1. TaNb4Sb4 (space group I4/m): r2SCAN N(E_F) with SOC 0.42 per eV per atom
2. Sc5MgGa4 (space group P4/mmm): r2SCAN bulk modulus B 74 GPa